According to r2SCAN, Pb6Se5Te (space group C2/m) (remark: doubtful) has a harmonic average of the effective mass of holes over crystal directions of 0.135 m_e.